According to LAK, TaNbW$_{2}$O$_{8}$ in #35 (remark: doubtful: it includes the strain energy of another functional's geometry) has an enthalpy of formation of -2.5 eV atom⁻¹.
According to DFT-PBEsol, Pb$_{Ga}$ (next to 2 P and 2 Sb) in Ga$_{2}$AlP$_{2}$Sb in #44 (-2.25% biaxial strain in the (001) plane ({001} in the parent tetragonal cell), 1/10 doping) has a lattice parameter along the a axis of 3.920 Å, a unit-cell parameter b of 3.922 Å, a unit cell dimension c of 17.72 Å, a doped-site bond distance d$_{avg}$, averaged over the 4 nearest neighbours of 2.752 Å and a change in average atomic volume of 1.841 %.